DFT results

AgHg2GaSe4 (I-42m) / HSE06+D3 / volume: 26.0 Å³ per atom
ScBa3N3 (Pnma, orthorhombic) / r²SCAN / volume: 21.8 Å³ per atom
Hg2PoF5 (P41212, tetragonal) / r²SCAN, from the optical spectrum / plasma energy of the free electrons: 3.25 eV
AlNdBa2O5 (P21, monoclinic) / HSE (remark: 4f levels left out) / calculated band gap: 5.37 eV
delafossite CoCuO2 / r²SCAN+U / formation energy: -1.06 eV per atom
ordered Cd0.5Zn0.5S (P-4m2, tetragonal) / HSE / lattice thermal conductivity in its best direction at 300 K by the Boltzmann equation in HSE06: 16.03 W/(m K) / rise in the lattice thermal conductivity in HSE06 at 300 K with one isotope of each element: 6.4 %
ordered CaSn0.5Ge0.5O3 (R3, rhombohedral) / HSE / calculated band gap: 5.11 eV
YSe2 (P4/nmm, tetragonal) / vdW-DF-cx / formation energy: -1.68 eV per atom
RhLi3 (Fm-3m, cubic) / r²SCAN / formation energy: 0.00 eV per atom
LuLaTe2 (R-3m, rhombohedral), spin-orbit: if heavy / the bands' velocities (r²SCAN, with PBEsol's spin-orbit correction) / plasma energy in r2SCAN, with any correction for spin-orbit coupling: 4.44 eV
Al4Y4O11 (P1, triclinic) / r²SCAN / shear modulus: 114 GPa / Young's modulus: 283 GPa
SnMgAg2Te4 (I-4, tetragonal), temperature: 300 / Boltzmann equation in r²SCAN+rVV10 / mean lattice thermal conductivity at 300 K by the Boltzmann equation in r2SCAN: 1.06 W/(m K) / lattice thermal conductivity in its worst direction at 300 K by the Boltzmann equation in r2SCAN: 1.04 W/(m K) / ratio of the best direction's lattice thermal conductivity to the worst's at 300 K by the Boltzmann equation in r2SCAN: 1.04 / mean width of the phonons, as a share of their frequency, at 300 K by the Boltzmann equation in r2SCAN: 4.78 % / share of the lattice thermal conductivity that is tunnelling between modes at 300 K by the Boltzmann equation in r2SCAN: 7.45 %
TaTiNdO6 (P312, trigonal) / r²SCANh / volume: 13.1 Å³ per atom
ordered BeTe0.25Se0.75 (P-43m, cubic) / G₀W₀@r²SCAN (with r²SCAN's spin-orbit coupling added) / calculated least direct gap by G0W0 with spin-orbit coupling: 3.31 eV / calculated excess of the least direct gap over the band gap by G0W0 with spin-orbit coupling: 0.00 eV
Ca2PbSiO4I2 (P-1) / HSE / calculated least direct gap: 4.72 eV / calculated band gap with spin-orbit coupling: 3.96 eV
NbBi3O7 (C2221, orthorhombic) / HSE / net magnetic moment: 0.00 μB per atom
InSb4Te7 (P-3m1) / r²SCAN+rVV10 / net magnetic moment: 0.00 μB per atom
MgGe2B12 (C2/m) / r²SCAN+rVV10 with the gap of HSE06, with independent particles / film's extinction coefficient k at 633 nm: 0.00 / film's refractive index n at 633 nm: 2.92
MgBa2Sb2O8 (C2/m, monoclinic) / HSE / calculated least direct gap: 3.99 eV
(10-14) V3ScB8 surface (P6/mmm, hexagonal) / r²SCAN / work function: 4.39 eV
(311) RhNb12Ge3 surface (Fm-3, cubic) / r²SCAN / surface energy: 2.23 J/m²
spinel ZnY2S4 / r²SCAN+rVV10 / calculated Kane energy of the transition across the least direct gap: 0.49 eV
Bi7Cs3 (P212121, orthorhombic) / r²SCAN+rVV10 / calculated band gap: 0.31 eV
B5CN4 (R3m), (11-20) surface / r²SCAN / work function: 5.11 eV
Li2NaC12 (P6/mmm, hexagonal), spin-orbit: if heavy / linear response in r²SCAN / electron-phonon coupling λ: 0.37
ordered Sc1.5In0.5N (P63/mmc, hexagonal) / r²SCAN / bulk modulus: 130 GPa
(100) ordered ZnTe0.8S0.2 surface (Imm2, orthorhombic) / r²SCAN+rVV10 / ionization potential: 5.56 eV
Be2SiSe4 (I-4) / r²SCAN / net magnetic moment: 0.00 μB per atom
InCaCsS3 (Cmcm, orthorhombic) / optB88-vdW / volume: 29.7 Å³ per atom
tetragonal YLiF4 / r²SCAN / electronic permittivity by r2SCAN: 2.24
Hg2Te (P-3m1, trigonal) / G₀W₀@r²SCAN / lifetime of electrons at 2 eV by G0W0: 6.4 fs / inelastic mean free path of electrons at 2 eV by G0W0: 6.3 nm / inelastic mean free path of electrons at 5 eV by G0W0: 3.2 nm / lifetime of holes at 2 eV by G0W0: 3.2 fs / inelastic mean free path of holes at 2 eV by G0W0: 2.6 nm
Zr2TiCl6 (P63/m), temperature: 300, grain: 20 / r²SCAN+U+rVV10 / share of the heat-carrying phonons' scattering that is by four-phonon collisions at 300 K by the Boltzmann equation in r2SCAN+U: 3.1 % / free path beyond which half of the heat is carried at 300 K by the Boltzmann equation in r2SCAN+U: 53.7 nm